DFT results

Task: estimate the r²SCAN result for a Ga atom (neighbours O at 1.82, 1.84 and 1.88 Å; nearest metal Ga at 2.58 Å; 1.98 Å from the defect) with the most spin in its sphere at an O vacancy (charge +1; the missing O was bonded to 3 Ga; nearest metals Ga at 1.8 Å, Ga at 2.0 Å, Ga at 2.4 Å, Ga at 2.8 Å and Zn at 3.4 Å) in InGaZnO₄ (amorphous, quench rate = 3 K/ps) (remark: a learned potential made the glass; this form is never the stable one in HSE06).
Answer: site-projected s spin magnetisation (PAW sphere) 0.077 electrons, l = 1 projected spin population in the atom's PAW augmentation sphere 0.115 electrons and nd↑ − nd↓ in the atom's PAW sphere 0.011 electrons

Task: estimate the r²SCAN result for an O atom (neighbours Ga at 1.87 Å (which has 4 O), Ga at 1.89 Å (4 O), Ga at 2.14 Å (5 O); 2.82 Å from the defect) at an O vacancy (charge +1; the missing O was bonded to 3 Ga; nearest metals Ga at 1.7 Å, Ga at 2.0 Å, Ga at 2.3 Å, Ga at 3.1 Å and Ga at 3.6 Å) in non-crystalline Ga₂O₃ (remark: a learned potential made the glass; this form is never the stable one in HSE06).
Answer: site-projected s spin magnetisation (PAW sphere) 0.008 electrons and l = 1 projected spin population in the atom's PAW augmentation sphere 0.055 electrons

Task: estimate the r²SCAN result for an In atom (neighbours O at 2.07, 2.08, 2.14 and 2.15 Å; nearest metal In at 3.00 Å; 2.8 Å from the defect) at an O vacancy holding one H (charge 0; as H on metal; the missing O was bonded to 3 In and 1 Zn; nearest metals Zn at 1.9 Å, In at 2.2 Å, In at 2.8 Å, In at 3.4 Å and Zn at 3.8 Å) in amorphous In-Ga-Zn oxide (In:Ga:Zn = 1:1:2) (remark: a learned potential made the glass; this form is never the stable one in HSE06).
Answer: site-projected s spin magnetisation (PAW sphere) 0.009 electrons, l = 1 projected spin population in the atom's PAW augmentation sphere 0.021 electrons and nd↑ − nd↓ in the atom's PAW sphere 0.009 electrons

Task: estimate the LAK on r2SCAN geometries result for a Zn atom (neighbours O at 1.90, 1.95, 2.02 and 2.41 Å; nearest metal Zn at 2.74 Å; 3.15 Å from the defect) at an O vacancy holding one H (charge 0; as H on metal; the missing O was bonded to 4 Zn; nearest metals Zn at 1.5 Å, Zn at 2.3 Å, Zn at 2.9 Å, Zn at 3.1 Å and Zn at 3.2 Å) in a-In–Ga–Zn–O with cation ratio In:Ga:Zn = 1:1:4 (remark: a learned potential made the glass; it may ionize in a larger cell; this form is never the stable one in HSE06).
Answer: site-projected s spin magnetisation (PAW sphere) 0.006 electrons, l = 1 projected spin population in the atom's PAW augmentation sphere 0.005 electrons and nd↑ − nd↓ in the atom's PAW sphere 0.014 electrons

Q: What does HSE06 on r2SCAN geometries give for an O atom (neighbours Ga at 1.84 Å (which has 4 O), Ga at 1.87 Å (3 O), Zn at 1.96 Å (3 O); 3.02 Å from the defect) at an O vacancy holding two H (charge +1; as H2; the missing O was bonded to 2 Ga and 2 Zn; nearest metals Ga at 1.9 Å, Zn at 2.4 Å, Zn at 3.0 Å, Zn at 3.0 Å and Ga at 3.1 Å) in non-crystalline Ga-Zn oxide of metal composition Ga:Zn = 1:1 (remark: a learned potential made the glass; this form is never the stable one in HSE06)?
A: The site-projected s spin magnetisation (PAW sphere) is 0.018 electrons and the l = 1 projected spin population in the atom's PAW augmentation sphere is 0.052 electrons.

Q: What does HSE06 on r2SCAN geometries give for a Ga atom (neighbours O at 1.81, 1.84 and 1.88 Å; nearest metal Zn at 2.93 Å; 1.62 Å from the defect) with the most spin in its sphere at an O vacancy (charge +1; the missing O was bonded to 1 In, 1 Ga and 2 Zn; nearest metals Ga at 1.6 Å, Zn at 1.8 Å, In at 2.6 Å, Zn at 2.8 Å and Ga at 3.4 Å) in a-In–Ga–Zn–O with cation ratio In:Ga:Zn = 1:3:2 (remark: a learned potential made the glass; this form is never the stable one in HSE06)?
A: The site-projected s spin magnetisation (PAW sphere) is 0.110 electrons, the l = 1 projected spin population in the atom's PAW augmentation sphere is 0.116 electrons and the nd↑ − nd↓ in the atom's PAW sphere is 0.007 electrons.